Calculated properties

* YP2 (#14): r2SCAN+rVV10 net magnetic moment 0.00 μB/atom